Calculated properties

* intermetallic HfPdGa2 (Pnma), (101) face: DFT (r2SCAN) work function 4.34 eV